DFT results

Re replacing Al in 2H-AlN (ground-state configuration in each charge state) was studied in HSE (remark: not checked against measurements), where its relaxation volume of the defect with charge 0 equals 4.0 Å3, its slope of the defect formation energy versus biaxial strain in the (001) plane (tensile positive) for charge state 0 equals -163 meV/% and its dE_f/dε (uniaxial stress ∥ [100], tensile ε > 0, q = 0) equals -58 meV/%. Within HSE, a Zn substitutional in Si-I (ground-state configuration in each charge state) is found to have a ΔV_rel (q = -2, E_F = E_V) of 2.2 Å3, a relaxation volume of the defect with charge -2, electron chemical potential at the CBM of 7.9 Å3, a change in formation energy per unit tensile biaxial strain in the (001) plane for charge state -2 with the Fermi level at the valence band maximum of -17 meV/% and a ∂E_form/∂ε for [110] uniaxial loading with free lateral relaxation, tensile strain positive, charge -2, Fermi energy at the VBM of -8 meV/%.